{"formula": "InGeCrF6", "sg": "P3", "case": "-0.75% uniaxial strain along [11-20]", "xc": "hybrid DFT (HSE06)", "largest spin moment on one atom [μB]": 2.577}
{"formula": "Ba2OsBiO6", "sg": "R-3", "case": "-1.5% uniaxial strain parallel to [1-100]", "xc": "DFT-PBEsol", "remark": "not the ground state", "largest spin moment on one atom [μB]": 1.502}